{"compound": "shorted SrRuO3(001)/BaTiO3(001)/SrRuO3(001) MFM stack (tetragonal P4mm ferroelectric, SrO electrode termination)", "system": "17 cation planes thick, ending in TiO2, cubic perovskite SrRuO3 strained to fit the film, abrupt single-domain model, with Zr in place of all the outermost cations at its top interface, polarized toward the top interface, at the interface that the polarization points toward", "method": "r2SCAN+rVV10", "remark": "not checked against measurements", "surface density of contacts between the film's Zr and the electrode's Sr [per nm²]": 25.4, "closest Zr(film)···Sr(electrode) contact [Å]": 3.57, "average Zr(film)–Sr(electrode) contact distance [Å]": 3.57, "surface density of contacts between the film's Ba and the electrode's Sr [per nm²]": 6.4, "closest Ba(film)···Sr(electrode) contact [Å]": 4.45, "average Ba(film)–Sr(electrode) contact distance [Å]": 4.45}